Calculations on Mg4VO5 (space group No. 15) with r2SCAN+U yield a gain of a spin spiral over the lowest collinear order of 0.0 meV per magnetic atom, an angle from collinear of the spiral's nearest spins that turn of 0.00 ° and a twist of the spin spiral of 0 ° per nm.